Simulation summary

| Compound | Space group | Method | Remark | Formation energy [eV/atom] |
|---|---|---|---|---|
| hexagonal Ba2Ag2SnAs (barium silver tin arsenide) | P-6m2 | TPSS | doubtful: it includes the strain energy of another functional's geometry | -0.6 |
| tetragonal Mg-La-Ag-Al compound MgLaAg2Al | I-4m2 | DFT-PBEsol | - | -0.3 |